First-principles data

Q: What does PBEsol ΔSCF on r2SCAN+rVV10 geometries give for a Ge atom (in Cl2Ge; bonded to 2 Cl, and to Ge of the surface) of reacted GeCl4 (split into Cl2Ge (on Ge) and 2 × Cl (on Ge)) on clean (100) surface of germanium with p(2×2) ordering of buckled dimers (at a coverage of 0.78/nm²) (remark: its lab check passed, but had no case like this; a 3p hole stands in for the 3d one; other products may be lower; less sure, as electrons probably drifted into a level that the hole pulls down)?
A: The core-level Ge 3d5/2 binding energy (from the vacuum level of the adsorbate-free surface, calibrated to one measured line) is 35.22 eV and the core-level Ge 3d5/2 binding-energy shift (relative to the substrate's own line) is 1.40 eV.

Q: What does r2SCAN ΔSCF on r2SCAN+rVV10 geometries give for a surface Ge atom (bonded to 3 Si, and to Sn of the adsorbate; 1.5 Å below the adsorbate-free surface's top heavy atom) beside reacted Sn(NMe2)4 (turned into C8H26N4Sn (with H2 from the slab, on Ge)) on Si0.5Ge0.5(100) passivated with OH on the Si end and H on the Ge end of every dimer, switching sides from one dimer to the next in the row (at a coverage of 0.82/nm²) (remark: its lab check passed, but had no case like this; one random arrangement of the alloy; a 3p hole stands in for the 3d one; other products may be lower)?
A: The core-level Ge 3d5/2 binding energy (from the vacuum level of the adsorbate-free surface, calibrated to one measured line) is 33.49 eV, the core-level Ge 3d5/2 binding-energy shift (relative to the substrate's own line) is 0.17 eV, the initial-state part of the Ge 3d5/2 shift (relative to the substrate's own line) is 0.16 eV and the final-state (screening) part of the Ge 3d5/2 shift (relative to the substrate's own line) is 0.01 eV.